First-principles data

* intermetallic Sc2Au2Zn in P4/mbm: r2SCAN mean Bader basin volume (Sc) 11.1 Å³, mean Bader basin volume (Au) 27.3 Å³, mean Bader basin volume (Zn) 20.2 Å³
* ScMn2SiC in Cmcm: r2SCAN mean Bader basin volume (Sc) 10.3 Å³, mean Bader basin volume (Mn) 11.8 Å³, mean Bader basin volume (Si) 16.3 Å³, mean Bader basin volume (C) 13.6 Å³
* Cs4CeAc3S8 in R-3m: r2SCAN+rVV10 mean Bader basin volume (Cs) 38.7 Å³, mean Bader basin volume (Ce) 21.4 Å³, mean Bader basin volume (Ac) 25.3 Å³, mean Bader basin volume (S) 36.1 Å³
* C10H18P2Sn in C2/c: r2SCAN+rVV10 mean Bader basin volume (Sn) 32.8 Å³, mean Bader basin volume (C) 9.5 Å³, mean Bader basin volume (P) 23.0 Å³, mean Bader basin volume (H) 7.0 Å³